the aqueous cleavage of the Si-N bond of Si(OH)2-NH in the ring Si(OH)2NH(SiH2NH) (a cluster model of silicon nitride) by OH⁻, 3 further explicit waters, etchant at 1 mol/L, associative path
functional: PBE0-D3(BJ)/SMD//B3LYP-D4
remark: this method missed its lab check; the change with temperature is unreliable; ωB97M-V's Si-N barriers are far below those from measured etch rates
log10 of the Eyring rate per bond in s⁻¹ (80 °C, 1 mol/L of etchant): 4.9

the aqueous cleavage of the Si-O bond of Si(OH)-O at a bridgehead of the cage Si(OSiH2O)3SiH (a cluster model of SiO2) by water, 3 further explicit waters, in pure water, associative path
functional: LC-ωPBE-D3(BJ)/SMD//B3LYP-D4
remark: this method missed its lab check; the change with temperature is unreliable
log10 of the Eyring rate per bond in s⁻¹ (80 °C, in pure water): -2.1
log10 of the Eyring rate per bond in s⁻¹ (160 °C, in pure water): -1.2

the aqueous cleavage of the Ge-N bond of Ge(OH)3-NH2 (a cluster model of the oxidised surface of a nitride of Ge) by HF2⁻, 3 further explicit waters, etchant at 1 mol/L, associative path
functional: LC-ωPBE-D3(BJ)/SMD//B3LYP-D4
remark: this method missed its lab check; the change with temperature is unreliable
log10 of the Eyring rate per bond in s⁻¹ (80 °C, 1 mol/L of etchant): 6.5

Ge-O bond breaking by HF$_{2}$⁻(aq) in GeO$_{2}$ modeled as a GeCl(OH)$_{2}$-OGeH$_{3}$ cluster, 3 further explicit waters, etchant at 1 mol/L, associative path
functional: r2SCAN-D4/SMD//B3LYP-D4
remark: this method missed its lab check; the change with temperature is unreliable
log10 of the Eyring rate per bond in s⁻¹ (80 °C, 1 mol/L of etchant): 7.9

aqueous cleavage of the P-O bond of PO(OH)2-OPO(OH)2 (a cluster model of phosphosilicate glass) by HF with H3O⁺, 3 further explicit waters, etchant at 1 mol/L, its parts already together, associative path
functional: LC-ωPBE-D3(BJ)/SMD//B3LYP-D4
remark: this method missed its lab check; the change with temperature is unreliable
log10 of the Eyring rate per bond in s⁻¹ (80 °C, 1 mol/L of preassociated etchant): 1.6

aqueous-phase H$_{2}$O$_{2}$ oxidation of the Si(OH)$_{3}$-SiH$_{3}$ cluster model of Si at its Si-Si bond, 3 further explicit waters, etchant at 1 mol/L, multistep oxidation
functional: PBE0-D3(BJ)/SMD//B3LYP-D4
remark: this method missed its lab check; the change with temperature is unreliable
log10 of the Eyring rate per bond in s⁻¹ (80 °C, 1 mol/L of etchant): -2.0

Si(SiH$_{3}$)(OH)$_{2}$-SiH$_{3}$ + HF + H$_{3}$O⁺ (aqueous Si–Si cleavage, Si cluster model), 3 further explicit waters, etchant at 1 mol/L, its parts already together, associative path
functional: r2SCAN-D4/SMD//B3LYP-D4
remark: this method missed its lab check; the change with temperature is unreliable
log10 of the Eyring rate per bond in s⁻¹ (80 °C, 1 mol/L of preassociated etchant): -2.3

breaking of the Si-C bond in a cluster model of SiC or SiCO, Si(OH)$_{3}$-CH$_{2}$SiH$_{3}$, by H2O in the aqueous phase, no further explicit waters, etchant at 1 mol/L, direct path with no adduct
functional: r2SCAN-D4/SMD//B3LYP-D4
remark: this method missed its lab check; the change with temperature is unreliable
log10 of the Eyring rate per bond in s⁻¹ (80 °C, in pure water): -15.7
log10 of the Eyring rate per bond in s⁻¹ (160 °C, in pure water): -11.4

F⁻-induced rupture of the Si–Si bond in the model silicon cluster Si(SiH$_{3}$)$_{2}$(OH)-SiH$_{3}$ in water with NH$_{4}$⁺ present, 3 further explicit waters, etchant at 1 mol/L, its parts already together, associative path
functional: r2SCAN-D4/SMD//B3LYP-D4
remark: this method missed its lab check; the change with temperature is unreliable
log10 of the Eyring rate per bond in s⁻¹ (80 °C, 1 mol/L of preassociated etchant): 1.1

Si–H bond cleavage by water, assisted by aqueous H$_{3}$PO$_{4}$, in SiH(SiH$_{3}$)$_{2}$-H (a cluster model of Si), 3 further explicit waters, etchant at 1 mol/L, direct path with no adduct
functional: LC-ωPBE-D3(BJ)/SMD//B3LYP-D4
remark: this method missed its lab check; the change with temperature is unreliable
log10 of the Eyring rate per bond in s⁻¹ (80 °C, 1 mol/L of etchant): -7.8
log10 of the Eyring rate per bond in s⁻¹ (160 °C, 1 mol/L of etchant): -5.8

the aqueous cleavage of the Si-Ge bond of Si(GeH3)(OH)2-GeH3 (a cluster model of SiGe) by HF2⁻, 3 further explicit waters, etchant at 1 mol/L, associative path
functional: r2SCAN-D4/SMD//B3LYP-D4
remark: this method missed its lab check; the change with temperature is unreliable; ωB97M-V's barriers for Ge and SiGe are far above those from measured etch rates
log10 of the Eyring rate per bond in s⁻¹ (80 °C, 1 mol/L of etchant): 4.2

Si-O bond breaking by NH$_{2}$O⁻(aq) in SiO$_{2}$ modeled as a Si(OH)$_{2}$F-OSi(OH)$_{3}$ cluster, 3 further explicit waters, etchant at 1 mol/L, associative path
functional: PBE0-D3(BJ)/SMD//B3LYP-D4
remark: this method missed its lab check; the change with temperature is unreliable
log10 of the Eyring rate per bond in s⁻¹ (80 °C, 1 mol/L of etchant): 2.3

water attack on cluster-modeled SiCN (Si(CH$_{2}$SiH$_{3}$)(OH)$_{2}$-NHSiH$_{3}$) with Si-N bond rupture in aqueous solution, 3 further explicit waters, in pure water, direct path with no adduct
functional: ωB97M-V/C-PCM//B3LYP-D4
remark: this method missed its lab check; the change with temperature is unreliable; ωB97M-V's Si-N barriers are far below those from measured etch rates
log10 of the Eyring rate per bond in s⁻¹ (80 °C, in pure water): -3.9
log10 of the Eyring rate per bond in s⁻¹ (160 °C, in pure water): -2.4

SiH$_{2}$(SiH$_{3}$)-SiH$_{3}$ + HF + AcOH (aqueous Si–Si cleavage, Si cluster model), 3 further explicit waters, etchant at 1 mol/L, its parts already together, associative path
functional: LC-ωPBE-D3(BJ)/SMD//B3LYP-D4
remark: this method missed its lab check; the change with temperature is unreliable
log10 of the Eyring rate per bond in s⁻¹ (80 °C, 1 mol/L of preassociated etchant): -5.2

Si-H bond oxidation by H$_{2}$O$_{2}$ in water (SiGe cluster model SiH$_{2}$(GeH$_{3}$)-H), 3 further explicit waters, etchant at 1 mol/L, multistep oxidation
functional: DLPNO-CCSD(T)/CBS//B3LYP-D4 plus ωB97M-V/SMD solvation
remark: this method missed its lab check; the change with temperature is unreliable
log10 of the Eyring rate per bond in s⁻¹ (80 °C, 1 mol/L of etchant): -9.2

cleavage of the Si–Si bond in the Si cluster model Si(OH)$_{3}$-SiH$_{3}$ by aqueous HF$_{2}$⁻, 6 further explicit waters, etchant at 1 mol/L, associative path
functional: r2SCAN-D4/SMD//B3LYP-D4
remark: this method missed its lab check; the change with temperature is unreliable
log10 of the Eyring rate per bond in s⁻¹ (80 °C, 1 mol/L of etchant): 2.6

the aqueous cleavage of the Ga-P bond of Ga(OH)2(H2O)-PH2 (a cluster model of GaP) by acetic acid, 3 further explicit waters, etchant at 1 mol/L, a path on which the metal first binds the new group
functional: PBE0-D3(BJ)/SMD//B3LYP-D4
remark: this method missed its lab check; the change with temperature is unreliable; the metal has fewer neighbors than in many solids, so may react far more easily than its film; the metal may hold too few waters; ωB97M-V's barriers on metals are below measured ones
log10 of the Eyring rate per bond in s⁻¹ (80 °C, 1 mol/L of etchant): 3.9

the aqueous cleavage of the Si-O bond of SiH2(OSiH3)-OSiH3 (a cluster model of hydrogen silsesquioxane) by HF, 3 further explicit waters, etchant at 1 mol/L, associative path
functional: ωB97M-V/C-PCM//B3LYP-D4
remark: this method missed its lab check; the change with temperature is unreliable
log10 of the Eyring rate per bond in s⁻¹ (80 °C, 1 mol/L of etchant): 1.9

aqueous cleavage of the Si-O bond of Si(CH3)3-OSi(OH)3 (a cluster model of a silylated oxide or low-k film) by HF with H3O⁺, 3 further explicit waters, etchant at 1 mol/L, its parts already together, direct path with no adduct
functional: r2SCAN-D4/SMD//B3LYP-D4
remark: this method missed its lab check; the change with temperature is unreliable
log10 of the Eyring rate per bond in s⁻¹ (80 °C, 1 mol/L of preassociated etchant): -2.9

Si-Si cleavage reaction between F⁻(aq) and the Si(SiH$_{3}$)$_{3}$-SiH$_{3}$ cluster model of silicon, 3 further explicit waters, etchant at 1 mol/L, direct path with no adduct
functional: ωB97M-V/C-PCM//B3LYP-D4
remark: this method missed its lab check; the change with temperature is unreliable
log10 of the Eyring rate per bond in s⁻¹ (80 °C, 1 mol/L of etchant): -7.3

NH$_{3}$-promoted aqueous hydrolysis of Si(OH)$_{3}$-F at the Si-F bond, 3 further explicit waters, etchant at 1 mol/L, associative path
functional: ωB97M-V/C-PCM//B3LYP-D4
remark: this method missed its lab check; the change with temperature is unreliable
log10 of the Eyring rate per bond in s⁻¹ (80 °C, 1 mol/L of etchant): 4.9

the aqueous cleavage of the Si-O bond of Si(OSi(OH)3)(OH)2-OSi(OH)3 (a cluster model of SiO2) by acid hydrolysis with H3O⁺, 3 further explicit waters, etchant at 1 mol/L, associative path
functional: r2SCAN-D4/SMD//B3LYP-D4
remark: this method missed its lab check; the change with temperature is unreliable; probably too high, as the hydronium must stay beside the bond
log10 of the Eyring rate per bond in s⁻¹ (80 °C, 1 mol/L of etchant): 0.0
log10 of the Eyring rate per bond in s⁻¹ (160 °C, 1 mol/L of etchant): 0.3

aqueous Ge(SiH$_{3}$)$_{2}$F-SiH$_{3}$ + HF reaction (Ge–Si cleavage, SiGe cluster model), 3 further explicit waters, etchant at 1 mol/L, associative path
functional: ωB97M-V/C-PCM//B3LYP-D4
remark: this method missed its lab check; the change with temperature is unreliable; ωB97M-V's barriers for Ge and SiGe are far above those from measured etch rates
log10 of the Eyring rate per bond in s⁻¹ (80 °C, 1 mol/L of etchant): -13.0

aqueous SiH$_{2}$(OH)-Ge(GeH$_{3}$)$_{3}$ + HF reaction (Si–Ge cleavage, SiGe cluster model), 3 further explicit waters, etchant at 1 mol/L, associative path
functional: ωB97M-V/C-PCM//B3LYP-D4
remark: this method missed its lab check; the change with temperature is unreliable; ωB97M-V's barriers for Ge and SiGe are far above those from measured etch rates
log10 of the Eyring rate per bond in s⁻¹ (80 °C, 1 mol/L of etchant): 0.8

acid hydrolysis of the Si–F bond in SiH$_{2}$(SiH$_{3}$)–F (a cluster model of halogen-etched silicon) by H$_{3}$O⁺ in aqueous solution, 3 further explicit waters, etchant at 1 mol/L, associative path
functional: LC-ωPBE-D3(BJ)/SMD//B3LYP-D4
remark: this method missed its lab check; the change with temperature is unreliable; probably too high, as the hydronium must stay beside the bond
log10 of the Eyring rate per bond in s⁻¹ (80 °C, 1 mol/L of etchant): 1.3
log10 of the Eyring rate per bond in s⁻¹ (160 °C, 1 mol/L of etchant): 1.9

aqueous Si-N bond scission in Si(NH$_{2}$)(OH)$_{2}$-NHSiH$_{3}$ (a cluster representing silicon nitride) by HF in the presence of H$_{3}$O⁺, 3 further explicit waters, etchant at 1 mol/L, its parts already together, associative path
functional: r2SCAN-D4/SMD//B3LYP-D4
remark: this method missed its lab check; the change with temperature is unreliable; probably overstates the barrier, as another protonated group would leave first; rough, as its top isn't a saddle; ωB97M-V's Si-N barriers are far below those from measured etch rates
log10 of the Eyring rate per bond in s⁻¹ (80 °C, 1 mol/L of preassociated etchant): 10.2

aqueous cleavage of the Si-Si bond of Si(SiH3)(CH3)(OH)-SiH3 (a cluster model of silicon with carbon) by HF2⁻, 3 further explicit waters, etchant at 1 mol/L, associative path
functional: LC-ωPBE-D3(BJ)/SMD//B3LYP-D4
remark: this method missed its lab check; the change with temperature is unreliable
log10 of the Eyring rate per bond in s⁻¹ (80 °C, 1 mol/L of etchant): -1.5

ethylenediamine-promoted Ge–Si bond hydrolysis of the SiGe cluster model Ge(SiH$_{3}$)(OH)$_{2}$-SiH$_{3}$ in water, 3 further explicit waters, etchant at 1 mol/L, associative path
functional: PBE0-D3(BJ)/SMD//B3LYP-D4
remark: this method missed its lab check; the change with temperature is unreliable; ωB97M-V's barriers for Ge and SiGe are far above those from measured etch rates
log10 of the Eyring rate per bond in s⁻¹ (80 °C, 1 mol/L of etchant): -1.9

aqueous cleavage of the Si-Si bond of Si(SiH3)(CH3)(OH)-SiH3 (a cluster model of silicon with carbon) by water, 3 further explicit waters, in pure water, direct path with no adduct
functional: r2SCAN-D4/SMD//B3LYP-D4
remark: this method missed its lab check; the change with temperature is unreliable
log10 of the Eyring rate per bond in s⁻¹ (80 °C, in pure water): -3.8
log10 of the Eyring rate per bond in s⁻¹ (160 °C, in pure water): -2.3

B–O bond scission by H$_{3}$PO$_{4}$(aq) in the B(OH)$_{2}$-OSi(OH)$_{3}$ cluster model of borosilicate glass, 2 further explicit waters, etchant at 1 mol/L, associative path
functional: r2SCAN-D4/SMD//B3LYP-D4
remark: this method missed its lab check; the change with temperature is unreliable
log10 of the Eyring rate per bond in s⁻¹ (80 °C, 1 mol/L of etchant): 3.9
log10 of the Eyring rate per bond in s⁻¹ (160 °C, 1 mol/L of etchant): 3.6

Si-N cleavage reaction in the SiN_x wet etch by aqueous HF (model cluster SiF₃-NHSi(OH)₃), 3 extra explicit H2O, [etchant] = 1 M, associative pathway
functional: LC-ωPBE-D3(BJ)/SMD//B3LYP-D4
remark: this method missed its lab check; the change with temperature is unreliable; ωB97M-V's Si-N barriers are far below those from measured etch rates
log10 of the Eyring rate per bond in s⁻¹ (80 °C, 1 mol/L of etchant): 6.9

cleavage of the Si–H bond in Si(SiH$_{3}$)(OH)$_{2}$-H (Si cluster model) by aqueous OH⁻, 3 further explicit waters, etchant at 1 mol/L, associative path
functional: ωB97M-V/C-PCM//B3LYP-D4
remark: this method missed its lab check; the change with temperature is unreliable
log10 of the Eyring rate per bond in s⁻¹ (80 °C, 1 mol/L of etchant): 7.0